{"compound": "InSiS3", "system": "atomically thin sheet", "method": "HSEsol", "theoretical energy gap [eV]": 2.82}
{"compound": "Ag2PdF4", "system": "(010) slab, thickness: approx. 9 Å, indexing: ordered cell", "method": "r²SCAN-L", "conduction band minimum below the vacuum level [eV]": 4.63}
{"compound": "Cs2AgCuBr6", "space_group": "I4/mmm", "method": "HSE06 hybrid DFT", "lattice parameter a [Å]": 7.626, "cell length c [Å]": 11.74, "theoretical density [g/cm³]": 4.457, "mean NN distance [Å]": 2.694, "min. internuclear distance [Å]": 2.349}
{"compound": "Mo6AgSe8", "space_group": "R-3", "system": "neutral Ag-on-Se antisite (next to 1 Ag and 3 Mo), 30-atom cell, from the pure elements", "method": "HSE06 hybrid DFT", "remark": "doubtful: it includes the strain energy of another functional's geometry", "E_form [eV]": 2.41}
{"compound": "KZrF5", "space_group": "Immm", "system": "(100) surface plane, 10.4 Å slab", "method": "DFT-LDA", "remark": "doubtful: it includes the strain energy of another functional's geometry", "surface energy [J m⁻²]": 0.38}
{"compound": "Bi2SO6", "space_group": "C2/c", "method": "MACE-MPA-0 (machine-learned potential)", "bulk modulus B_0 [GPa]": 112}
{"compound": "LiCa4B3N6", "space_group": "Im-3m", "system": "substitutional Sb impurity at the Ca site (Sb_Ca), 12.5% Sb doping", "method": "DD-RSH-CAM", "theoretical ε(lowest unoccupied) − ε(highest occupied) [eV]": 0.000}
{"compound": "K2NaUCl6", "space_group": "Fm-3m", "method": "r2SCAN meta-GGA", "net spin moment [μ_B/atom]": 0.30}
{"compound": "MoO2Cl2", "system": "N substituting for O (site 2 of 2) in a sheet, 1 in 8", "method": "HSE06 hybrid DFT", "IP [eV]": 8.71}
{"compound": "FeNiZn2", "space_group": "P4mm", "method": "DFT (PBEsol)", "lattice parameter a [Å]": 2.590, "cell length c [Å]": 7.144}
{"compound": "Co7Ge2Si2", "space_group": "P3m1", "system": "neutral Si vacancy (V_Si) (8-fold site), calculated in a cell of 33 atoms", "method": "DFT (PBEsol)", "density of states N(E) averaged over approximately E_F ± 0.4 eV [states/eV per atom]": 1.104, "DOS spin polarization near E_F [%]": -32.51, "net μ_spin per cell [μ_B]": 12.8, "maximum spin magnetic moment on a single atom [μ_B]": 1.977}
{"compound": "vanadium diselenide (VSe2)", "space_group": "P-6m2", "system": "substitutional Bi impurity at the Se site (Bi_Se) (site 1 of 4), substitution level 1/24", "method": "MS0", "density of states N(E) averaged over approximately E_F ± 0.4 eV [states/eV per atom]": 0.282, "DOS spin polarization near E_F [%]": 37.00, "net μ_spin per cell [μ_B]": 13.39, "maximum spin magnetic moment on a single atom [μ_B]": 1.402}
{"compound": "W6Mo", "space_group": "C2/m", "method": "PET-OMAD-S (machine-learned potential)", "remark": "without LO-TO splitting", "maximum zone-center phonon frequency (no LO-TO splitting) [cm-1]": 228}
{"compound": "BaFe2H6", "system": "(10-11) film, about 9 Å thick (on the ordered crystal's own axes), with F for the outermost H", "method": "DFT (PBEsol)", "thickness t measured between outermost atomic centres [Å]": 8.499, "nearest-neighbour distance from a substitution site to the rest of the slab [Å]": 1.919}
{"compound": "TaPd2", "space_group": "Immm", "system": "(010) surface plane, 7.7 Å slab", "method": "rev-vdW-DF2", "work function φ [eV]": 4.69}
{"compound": "Tl2ZrS3", "space_group": "P21/m", "system": "neutral S vacancy (3-fold site), 24-atom cell", "method": "r²SCAN+rVV10", "mean outward relaxation of the nearest neighbours around the defect [Å]": 0.159, "maximum host-atom displacement [Å]": 0.300}